Computed values

SiMe3(NMe2) adsorbed on a free monolayer of h-BN (coverage 0.74 per nm², intact) was studied in ωB97M-V//r²SCAN+rVV10 (remark: not checked against measurements), where its adsorption energy (negative if bound) equals -0.60 eV.
La-doped m-Hf<sub>0.5</sub>Zr<sub>0.5</sub>O<sub>2</sub> (space group P21/c), 6.25 cat.% La, with 1.56% compensating and 3.12% uncompensated vacancies on the O sites (stress-free, one quasi-random Hf15Zr15La2O61 cell) was studied in LDA (remark: not checked against measurements; the gap is narrow, which makes responses unsure), where its mean static permittivity (at fixed strain) equals 20.8, its mean optical permittivity equals 6.51, its lowest principal static permittivity (at fixed strain) equals 16.7, its middle principal static permittivity (at fixed strain) equals 21.1 and its highest principal static permittivity (at fixed strain) equals 24.5.
the gas-phase dissociative electron attachment e⁻ + AsO(OH)2 → As(OH)2⁻ + O was studied in r²SCAN-D4//ωB97X-D3(BJ) (remark: not checked against measurements), where its thermochemical threshold energy at 0 K equals 3.13 eV.
the gas-phase reaction SnH3Me → SnH2 + CH4 was studied in ωB97M-V//PBE0-D3(BJ) (remark: not checked against measurements), where its activation enthalpy at 298 K (one step) equals 239.5 kJ/mol, its Gibbs energy of activation at 298 K and 1 bar (one step) equals 236 kJ/mol, its Gibbs energy of activation at 500 K and 1 bar (one step) equals 233 kJ/mol and its Gibbs energy of activation at 700 K and 1 bar (one step) equals 232 kJ/mol.
Within transition-state theory on rev-vdW-DF2//r²SCAN+rVV10, the reaction [C6H6N]* + Mo(PhEt)2 → [C6H6N]Mo(PhEt)* + PhEt (Mo(PhEt)2 = bis(ethylbenzene)molybdenum) at a full inhibitor layer of aniline (bound by aniline → C6H6N* + ½ H2; 4.5 per nm²), less one molecule per cell, on clean (100)-oriented TiN surface (1.78 nm² cell, gas at 10 Pa) (remark: not checked against measurements; a structure isn't fully relaxed; no saddle was found; the products lie above the transition state; with estimated vibrations) is found to have a log10 of the reaction probability per collision (250 °C) of -15.0.
An O atom (bonded to 1 In and 3 Zn; 3.73 Å from the defect) at interstitial H (charge -1; as a hydroxyl; nearest metals Zn at 2.3 Å, Zn at 2.5 Å, In at 2.7 Å, In at 2.9 Å and In at 2.9 Å) in amorphous In-Zn-O with In:Zn = 2:1 was studied in r2SCAN (remark: such values missed their lab check; a learned potential made the glass; it may ionize in a larger cell; metals trap two of the electrons, and in HSE06 such forms are almost never as stable as charge +1; includes a lasting rearrangement of the glass), where its quadrupole coupling C_Q of ¹⁷O equals -1.35 MHz and its field-gradient asymmetry η equals 0.34.
Within r2SCAN, an O atom (bonded to 3 Ga; 3.31 Å from the defect) at interstitial H (charge +1; as a hydroxyl; nearest metals Ga at 2.3 Å, Ga at 2.4 Å, Ga at 2.5 Å, Ga at 2.7 Å and Ga at 3.1 Å) in Ga<sub>2</sub>O<sub>3</sub> in the amorphous phase (remark: not checked against measurements; a learned potential made the glass; without the cell's charged background, about 0.2 eV higher per unit of positive charge; with the core hole its sign may differ) is found to have an initial-state O 1s binding-energy shift (relative to its element's mean in the defect-free film) of -0.06 eV and an initial-state O 1s binding-energy shift (relative to the same atom without the defect) of 0.10 eV.
an O vacancy near the interface of HfO2 on Si(001) (5.3 Å into the amorphous HfO2 from interface 1, the upper (001) face of Si against HfO2, at a site bonded to 3 Hf) was studied in TASK (remark: one site in one model; one charge is only metastable; the glass itself may hold the carrier; the same calculation in HSE06 missed its lab check), where its transition level above valence band of Si (+1/0) equals 1.64 eV.
an Li adatom on free-standing bicrystalline graphene with a pentagon-heptagon tilt boundary, θ = 21.8° was studied in HSE06+rVV10 on r²SCAN+rVV10 geometries (remark: the same calculation in r2SCAN+rVV10 missed its lab check), where its binding energy (at its deepest site, against the free atom, positive if bound) equals 1.87 eV, its energy relative to the free atom (at the transition state for passing through) equals 1.56 eV, its energy relative to an adatom on the pristine sheet (at its deepest site) equals -0.54 eV and its energy relative to an adatom on the pristine sheet (at the transition state for passing through) equals 2.89 eV.
the Σ11 (110) twist grain boundary in fcc Al was studied in LAK + Landauer transport (remark: the same calculation in r2SCAN missed its lab check), where its specific resistance equals 0.449 fΩ m², its mean electron reflection probability equals 37.6 % and its Landauer conductance per area equals 0.8359 ×10¹⁵ S/m².
Within r2SCAN, a Rh-on-Si substitution in zincblende Si<sub>0.5</sub>Ge<sub>0.5</sub> (an ordered alloy, in its lowest form at each charge) (remark: the same atoms are lower as another defect; not checked against measurements) is found to have a lowest principal value of the elastic dipole (positive if it expands the crystal) (charge 0) of -3.7 eV, a middle principal value of the elastic dipole (positive if it expands the crystal) (charge 0) of -2.8 eV and a highest principal value of the elastic dipole (positive if it expands the crystal) (charge 0) of 4.9 eV.
Within optB88-vdW//rev-vdW-DF2, AlH(iPr-amd) adsorbed on Cu(111) (iPr-amd: N,N'-diisopropylacetamidinate) (remark: the same calculation in rev-vdW-DF2 missed its lab check) is found to have a formation energy (against Al(s), CH4(g), NH3(g) and H2(g)) of 3.98 eV.
Within HSE06 on r²SCAN geometries, an O atom (bonded to 3 In and 1 Zn; 2.90 Å from the defect) at an O vacancy holding one H (charge +1; as H on metal; the missing O was bonded to 3 In and 1 Ga; nearest metals Ga at 1.7 Å, In at 2.3 Å, In at 2.6 Å, In at 2.7 Å and In at 3.3 Å) in amorphous In-Ga-Zn oxide (In:Ga:Zn = 3:1:1) (remark: such values missed their lab check; a learned potential made the glass) is found to have a quadrupole coupling C_Q of ¹⁷O of 2.13 MHz.
Within vdW-DF2, CF<sub>3</sub>COOH on θ-TaN(0001), clean Ta-terminated slab (coverage 1.12 per nm², intact) (remark: the same calculation in r2SCAN+rVV10 missed its lab check; the surface is metastable, as it has a lower form; at best metastable, as a reacted form is lower in r2SCAN+rVV10) is found to have an adsorption energy (negative if bound) of -2.27 eV.
Within r2SCAN, interstitial O in α-quartz silica (net spin 1 μB at charge -1 and 0 μB at charge -2, in a metastable form at charge -1) (remark: such values missed their lab check) is found to have a relaxation energy (charge -1, from the geometry of charge -2) of 1.73 eV, a Huang Rhys factor (charge -1, from the geometry of charge -2) of 60, an effective phonon energy (charge -1, along the -1/-2 configuration coordinate) of 25 meV, a relaxation energy (charge -2, from the geometry of charge -1) of 2.11 eV, a Huang Rhys factor (charge -2, from the geometry of charge -1) of 68 and an effective phonon energy (charge -2, along the -1/-2 configuration coordinate) of 27 meV.
V_O + N near the interface of a-Al<sub>2</sub>O<sub>3</sub> on a-SiO<sub>2</sub> (1.2 Å into the amorphous Al2O3 from interface 1) was studied in HSE06 (remark: one site in one model; this method missed its lab check), where its transition level above valence band of amorphous Al2O3 (0/-1) equals 2.28 eV.
Within B3LYP-D4/C-PCM, the second intermediate in the aqueous cleavage of the Si-N bond of Si(OSiH3)2(NH2)-NHSiH3 (a cluster model of silicon oxynitride) by HF2⁻ (3 further explicit waters, etchant at 1 mol/L, associative path; at this point: adduct) is found to have a Si-N distance (bond to the leaving group) of 1.799 Å.
An In atom (bonded to 5 O; to 6 O without the defect; 3.61 Å from the defect) at an O vacancy holding one H (charge -1; as H on metal; the missing O was bonded to 1 In and 3 Zn; nearest metals Zn at 1.5 Å, Zn at 2.0 Å, Zn at 2.1 Å, In at 2.1 Å and In at 3.5 Å) in amorphous In-Zn oxide (In:Zn = 1:3) was studied in LAK on r²SCAN geometries (remark: such values missed their lab check, which had only other elements; a learned potential made the glass; it may ionize in a larger cell; metals trap two of the electrons, and in HSE06 such forms are almost never as stable as charge +1), where its quadrupole coupling C_Q of ¹¹⁵In equals 284 MHz.
The reaction Ru(EtCp)2 → C14H17Ru* + H* (by C-H scission; Ru(EtCp)2 = bis(ethylcyclopentadienyl)ruthenium) at a full inhibitor layer of 3-hexyne (bound by hexyne → C6H9* + ½ H2; 3.4 per nm²), less one molecule per cell, on clean (0001) facet of Co (1.47 nm² cell, gas at 10 Pa) was studied in transition-state theory on optB88-vdW//r²SCAN+rVV10 (remark: not checked against measurements; assumes that the H is carried off; with estimated vibrations), where its log10 of the net rate per site in s⁻¹, ignoring competing reactions (150 °C) equals -0.9, its log10 of the net rate per site in s⁻¹, ignoring competing reactions (250 °C) equals -1.0 and its log10 of the net rate per site in s⁻¹, ignoring competing reactions (350 °C) equals -1.0.
Within r²SCAN on r²SCAN+rVV10 geometries, a surface N atom (bonded to 2 H and Si, and to Hf of the adsorbate; 0.1 Å below the adsorbate-free surface's top heavy atom) beside the adsorbed product of the step N-H* + Hf(NEtMe)4 → N-Hf(NEtMe)3* + HNEtMe on Si(100)-2×1 surface saturated with H–Si–Si–NH<sub>2</sub> dimers, all oriented the same way within a row (coverage 0.85 per nm²) (remark: the product may have lower forms) is found to have a Bader charge of N (ground state) of -1.60 e and a Bader charge of N (with the core hole, counting its charge) of -1.43 e.
Within r2SCAN, an O monovacancy next to a C-on-O substitution in ordered Hf<sub>0.5</sub>Zr<sub>0.5</sub>O<sub>2</sub> (Pc) (polar orthorhombic phase, Hf and Zr in alternate (001) planes, charge -2, on the O site with 2 Hf at 2.13 to 2.25 Å and 2 Zr at 2.13 to 2.26 Å and the O site with 2 Hf at 2.12 to 2.24 Å and 2 Zr at 2.15 to 2.26 Å) is found to have a Bader charge of O (one atom 3.9 Å from the defect's centre) of -1.35 e and a Bader charge of Zr (one atom 4.4 Å from the defect's centre) of 2.65 e.
Al(CH3CH(CH3)O)I adsorbed on Al-terminated γ-TiAl(110) was studied in rev-vdW-DF2, where its Al-I bond length within the adsorbate equals 2.58 Å.
Within harmonic transition-state theory on rev-vdW-DF2, the Mo(110) surface reaction step Zn(C<sub>2</sub>H<sub>5</sub>)<sub>2</sub>(s) + MoF<sub>6</sub>(s) → Zn(C<sub>2</sub>H<sub>5</sub>)<sub>2</sub>F(s) + MoF<sub>5</sub>(s), with (s) denoting an adsorbed surface species (remark: this method missed its lab check on barriers; a bond is so stretched that an adsorbate may be little more than its pieces; the path may rise further; only an estimate, as no saddle converged; further bonds break past the saddle) is found to have a log10 of the backward rate constant in s⁻¹ (300 °C, per site at unit coverages) of -3.0.
Within HSE06, a Si monovacancy next to a C monovacancy in 3C-silicon carbide (3C polytype, charge -1, spin 1/2, about Cs symmetry, nucleus: Si with 4 C at 1.88 to 1.89 Å, 4.63 Å from the atom with the most spin, mean of 2 alike) (remark: the isotropic part lacks core polarization) is found to have an isotropic ²⁹Si hyperfine coupling a of -5.67 MHz and an axial ²⁹Si hyperfine coupling b (A∥ = a + 2b) of -1.12 MHz.
Within r2SCAN, the N-for-O substitution in amorphous Ga-Zn oxide with 1 Ga to every 5 Zn (charge 0, with N bonded to Ga at 1.86 Å, Zn at 1.92 Å, Zn at 1.97 Å) (remark: a learned potential made the glass) is found to have a Bader charge of that N of -1.16 e.
the gas-phase reaction MoCl5 + B(OH)(OSiH3)2 → Mo(OB(OSiH3)2)Cl4 + HCl (second reactant: a molecular model of boron's hydroxyl; surface modeled: silica) was studied in PW6B95-D3(BJ)//ωB97X-D3(BJ) (remark: not checked against measurements), where its reaction enthalpy at 298 K equals -13.2 kJ/mol.
an unsupported (110) nanosheet comprising 6 cationic layers of t-HfO<sub>2</sub> (P42/nmc) (indexed on a 3.6 × 3.6 × 5.2 Å cell, with 2 H2O taken up on each face per 26 Å² cell) was studied in r²SCAN+rVV10 (remark: not checked against measurements; it may have no barrier to the lower form; only metastable), where its mean bond length of OH bound to 2 cations (at the surface) equals 2.20 Å and its mean Bader charge of OH bound to 2 cations (at the surface) equals -0.68 e.
gaseous CF3CH2OCF2CHF2 (name: 1,1,2,2-tetrafluoroethyl 2,2,2-trifluoroethyl ether) was studied in binary-encounter-Bethe (BEB) theory on Hartree-Fock orbitals with an ωB97M-V threshold (remark: not checked against measurements), where its electron energy at the peak of the ionization cross section equals 120 eV.
Within r²SCAN+rVV10, a shorted capacitor of tetragonal (P4mm) BaTiO3 (001) between SrO-ended SrRuO3(001) electrodes (25 cation planes thick, ending in TiO2, cubic perovskite SrRuO3 strained to fit the film, abrupt single-domain model, planes counted from the interface that the polarization points away from) (remark: not checked against measurements) is found to have a density of states at the Fermi level in cation plane 13 of 2.4e-08 per eV per cation, a density of states at the Fermi level in cation plane 14 of 1.4e-09 per eV per cation, a density of states at the Fermi level in cation plane 15 of 1.3e-07 per eV per cation, a density of states at the Fermi level in cation plane 16 of 8.8e-09 per eV per cation, a density of states at the Fermi level in cation plane 17 of 1.6e-06 per eV per cation and a density of states at the Fermi level in cation plane 18 of 1.3e-07 per eV per cation.
Within ωB97M-V//ωB97X-D3(BJ), the reactant complex of the gas-phase oxidative addition Rh(Me-amd)(CO) + H2O → RhH(Me-amd)(OH)(CO) (singlet; Me-amd: N,N'-dimethylacetamidinate) (remark: not checked against measurements) is found to have an enthalpy at 298 K relative to the separated reactants of -80.8 kJ/mol.
an O vacancy holding one H in amorphous Ga-Zn oxide (Ga:Zn = 1:1) was studied in HISS (remark: a learned potential made the glass; not checked against measurements), where its standard deviation over sites of the reaction energy per H of filling the vacancy from H2 gas (charge 0 when empty and +1 when filled, Fermi level at the conduction band minimum) equals 0.32 eV and its standard deviation over sites of the reaction energy per H of filling the vacancy from H2 gas (charge +2 when empty and +1 when filled, Fermi level at the conduction band minimum) equals 0.65 eV.
Within HSE06, wurtzite-structure AlN with 33.3% of its cation sites occupied by Dy (stress-free, one quasi-random Al32Dy16N48 cell, single domain) (remark: the same calculation in r2SCAN+rVV10 missed its lab check) is found to have a piezoelectric constant d33 of 15.6 pm/V, a piezoelectric constant d31 of -6.9 pm/V, a piezoelectric constant d15 of -5.2 pm/V and a piezoelectric constant d33,f of a clamped film (along c) of 8.46 pm/V.